formula & space group & case & theory & remark & result \\
\hline
Pt$_{3}$Ti & Pm$\bar{3}$m & slip by 1/2[1$\bar{1}$0] on the (111) plane, between atomic planes 2.26 Å apart & RPBE on r2SCAN geometries & not checked against measurements & γ$_{us}$ (normal relaxation only) 707 mJ/m²; generalized stacking fault energy (GSFE) at the end of the slip path, relaxed only normal to the fault plane 334 mJ/m² \\
YAg & Pm$\bar{3}$m & r2SCAN structure & PBEsol + Boltzmann transport with a constant mean free path & the same calculation in r2SCAN missed its lab check & ordinary Hall effect (OHE) coefficient at 295 K (weak field, negative for electrons) 1.44 ×10⁻¹⁰ m³/C \\
abstraction saddle point of the gas-phase reaction TaBr$_{5}$ + CH$_{3}$ → TaBr$_{4}$ + CH$_{3}$Br & - & doublet path & ωB97X-D3(BJ) & - & abs(ν$_{imag}$) 453 cm^-1; Ta···C separation in the additional bonding contact between the reactants 4.18 Å; Mayer bond order of the additional Ta–C bond between the two reactants 0.14; sum of Hirshfeld charges on the atoms of the first reactant -0.06 e; net spin population on the first reactant fragment 0.36 \\
cleavage of the Si–H bond in Si(SiH$_{3}$)$_{3}$-H (Si cluster model) by aqueous HF$_{2}$⁻ & - & 3 further explicit waters, etchant at 1 mol/L, associative path & PBE0-D3(BJ)/SMD//B3LYP-D4 & this method missed its lab check & Gibbs free energy of the reactant complex relative to the separated reactants at 25 °C 29.2 kJ/mol; ΔG(separated reactants → TS1) for Si-F formation with 2 H transfers at 25 °C 74.1 kJ/mol; G$_{rel}$ of the intermediate (adduct, 25 °C, separated reactants as reference) 66.7 kJ/mol; ΔG(separated reactants → TS2) for Si–H bond cleavage with transfer of H at 25 °C 85.9 kJ/mol; relative Gibbs energy of the post-reaction complex (25 °C, separated reactants as zero) -6.9 kJ/mol \\
Heusler Ni$_{2}$HfAl & - & r2SCAN structure & HSE06 & - & Sharvin conductance per unit area through the (001) plane 0.659 ×10¹⁵ S/m²; Sharvin conductance per unit area through the (110) plane 0.749 ×10¹⁵ S/m²; Sharvin conductance per unit area through the (111) plane 0.805 ×10¹⁵ S/m² \\
A-lanthanum oxide & - & silicon interstitial migration, path: the lowest for long-range travel within one plane, charge 0 & r2SCAN & a rival form or path lies close; not checked against measurements & activation volume for migration (positive when the barrier increases with pressure) 2.6 Å^3; strain derivative of the migration barrier for biaxial strain in the (001) plane (tensile positive) 46 meV/%; lower limit over orientations of the slope of hopping barrier versus tensile strain, uniaxial loading along [100] -21 meV/%; largest (most positive) strain coefficient of the migration energy among orientations, under uniaxial tension along [100] 67 meV/% \\
O vacancy near the HfO$_{2}$/SiO$_{2}$/Si$_{0.75}$Ge$_{0.25}$(001) interface (Si$_{0.75}$Ge$_{0.25}$ strained to Si) & - & 0.3 Å into the Si0.75Ge0.25 from interface 1, the upper (001) face of Si0.75Ge0.25 against SiO2, total charge 0, reaction: Si-Si + NH3 → Si-NH2 + H-Si & RPBE + transition-state theory with a kT/h prefactor & one path at one site in one model; not checked against measurements & decadic logarithm of the forward rate constant in 1/s, corrected for zero-point energy, at 125 °C -32.3; decadic logarithm of the forward rate constant in 1/s, corrected for zero-point energy, at 400 °C -13.6; log10 k_−1 (k_−1 in s⁻¹, reverse step, ZPE-corrected) at 125 °C -1.9; log10 k_−1 (k_−1 in s⁻¹, reverse step, ZPE-corrected) at 400 °C 4.4 \\
the gas-phase reaction V(CF3)Cl3 → VCl3 + CF3 & - & - & a collision-limit estimate on CCSD(T)//PBE0-D3(BJ) & not checked against measurements; the program warned about an electronic state & log10(k∞,max/s⁻¹) at 200 °C -0.8; log10(k∞,max/s⁻¹) at 300 °C 2.7; log10(k∞,max/s⁻¹) at 400 °C 5.1 \\